Within DFT-r2SCAN, Ta5Nb6Sb (space group Immm) is found to have a mean Bader atomic volume of tantalum of 18.6 Å³, a mean Bader atomic volume of niobium of 17.1 Å³ and a mean Bader atomic volume of antimony of 23.5 Å³.

Zr2Nb2Ru (space group I4/mmm) was studied in DFT-r2SCAN, where its mean Bader atomic volume of zirconium equals 15.0 Å³, its mean Bader atomic volume of niobium equals 19.9 Å³ and its mean Bader atomic volume of ruthenium equals 23.2 Å³.

YCu2Sb2 (space group Cmcm) was studied in DFT-r2SCAN, where its mean Bader atomic volume of yttrium equals 16.3 Å³, its mean Bader atomic volume of copper equals 13.9 Å³ and its mean Bader atomic volume of antimony equals 29.4 Å³.

ScRh2In (space group P4/mmm) was studied in DFT-r2SCAN, where its mean Bader atomic volume of scandium equals 9.9 Å³, its mean Bader atomic volume of rhodium equals 19.7 Å³ and its mean Bader atomic volume of indium equals 15.9 Å³.

Within r2SCAN+rVV10, LaPtTe (space group C2/m) is found to have a mean Bader atomic volume of lanthanum of 22.0 Å³, a mean Bader atomic volume of platinum of 26.5 Å³ and a mean Bader atomic volume of tellurium of 34.7 Å³.

Within DFT-r2SCAN, Ti2NiPtAl2 (space group P-6m2) is found to have a mean Bader atomic volume of titanium of 10.7 Å³, a mean Bader atomic volume of nickel of 20.2 Å³, a mean Bader atomic volume of platinum of 29.2 Å³ and a mean Bader atomic volume of aluminum of 8.5 Å³.

V5MnRu2 (space group I4/mmm) was studied in DFT-r2SCAN, where its mean Bader atomic volume of vanadium equals 10.7 Å³, its mean Bader atomic volume of manganese equals 14.6 Å³ and its mean Bader atomic volume of ruthenium equals 17.9 Å³.

NiCu6 (space group R-3m) was studied in DFT-r2SCAN, where its mean Bader atomic volume of nickel equals 11.5 Å³ and its mean Bader atomic volume of copper equals 11.3 Å³.

Zn2PCl (space group I-42d) was studied in DFT-r2SCAN, where its mean Bader atomic volume of zinc equals 15.7 Å³, its mean Bader atomic volume of phosphorus equals 27.6 Å³ and its mean Bader atomic volume of chlorine equals 28.5 Å³.

Within DFT-r2SCAN, U2PtCu3Si4 (space group P-4m2) is found to have a mean Bader atomic volume of uranium of 20.4 Å³, a mean Bader atomic volume of platinum of 21.4 Å³, a mean Bader atomic volume of copper of 13.0 Å³ and a mean Bader atomic volume of silicon of 15.3 Å³.

SrCaMnSe3 (space group Cmcm) was studied in r2SCAN+rVV10, where its mean Bader atomic volume of strontium equals 20.0 Å³, its mean Bader atomic volume of calcium equals 13.5 Å³, its mean Bader atomic volume of manganese equals 14.2 Å³ and its mean Bader atomic volume of selenium equals 36.3 Å³.

Ra3PbO4 (space group C2/m) was studied in DFT-r2SCAN, where its mean Bader atomic volume of radium equals 28.7 Å³, its mean Bader atomic volume of lead equals 26.9 Å³ and its mean Bader atomic volume of oxygen equals 17.1 Å³.

Within r2SCAN+U, BaMgMnF7 (space group P2_1/c) is found to have a mean Bader atomic volume of barium of 23.4 Å³, a mean Bader atomic volume of magnesium of 4.5 Å³, a mean Bader atomic volume of manganese of 7.5 Å³ and a mean Bader atomic volume of fluorine of 13.6 Å³.

Within DFT-r2SCAN, G-phase Zr6Ni7Al16 is found to have a mean Bader atomic volume of zirconium of 16.1 Å³, a mean Bader atomic volume of nickel of 24.0 Å³ and a mean Bader atomic volume of aluminum of 10.6 Å³.

PdPt4S8 (space group R-3m) was studied in DFT-r2SCAN, where its mean Bader atomic volume of palladium equals 17.2 Å³, its mean Bader atomic volume of platinum equals 16.0 Å³ and its mean Bader atomic volume of sulfur equals 21.8 Å³.

Ag3NpS4 (space group P2/c) was studied in DFT-r2SCAN, where its mean Bader atomic volume of silver equals 18.0 Å³, its mean Bader atomic volume of neptunium equals 18.7 Å³ and its mean Bader atomic volume of sulfur equals 22.5 Å³.

Within DFT-r2SCAN, ThSc2 (space group R-3m) is found to have a mean Bader atomic volume of thorium of 42.3 Å³ and a mean Bader atomic volume of scandium of 19.5 Å³.

Sr6Ca12Mg (space group R-3) was studied in DFT-r2SCAN, where its mean Bader atomic volume of strontium equals 34.5 Å³, its mean Bader atomic volume of calcium equals 47.8 Å³ and its mean Bader atomic volume of magnesium equals 86.5 Å³.

Y4Pd2Zn5 (space group P2/m) was studied in DFT-r2SCAN, where its mean Bader atomic volume of yttrium equals 16.7 Å³, its mean Bader atomic volume of palladium equals 24.0 Å³ and its mean Bader atomic volume of zinc equals 23.4 Å³.

Within DFT-r2SCAN, VRh2Pt4 (space group C2/m) is found to have a mean Bader atomic volume of vanadium of 9.0 Å³, a mean Bader atomic volume of rhodium of 14.2 Å³ and a mean Bader atomic volume of platinum of 16.0 Å³.

Tl2BeGeS4 (space group I-4) was studied in DFT-r2SCAN, where its mean Bader atomic volume of thallium equals 29.1 Å³, its mean Bader atomic volume of beryllium equals 2.1 Å³, its mean Bader atomic volume of germanium equals 13.2 Å³ and its mean Bader atomic volume of sulfur equals 28.4 Å³.

η-W4Fe2C was studied in DFT-r2SCAN, where its mean Bader atomic volume of tungsten equals 14.8 Å³, its mean Bader atomic volume of iron equals 11.1 Å³ and its mean Bader atomic volume of carbon equals 9.7 Å³.

Ta4AlC3 (space group P6_3/mmc) was studied in DFT-r2SCAN, where its mean Bader atomic volume of tantalum equals 12.9 Å³, its mean Bader atomic volume of aluminum equals 17.2 Å³ and its mean Bader atomic volume of carbon equals 11.2 Å³.

Within r2SCAN+rVV10, Ba2SnSe3F2 (space group Pnma) is found to have a mean Bader atomic volume of barium of 24.7 Å³, a mean Bader atomic volume of tin of 19.9 Å³, a mean Bader atomic volume of selenium of 34.6 Å³ and a mean Bader atomic volume of fluorine of 14.6 Å³.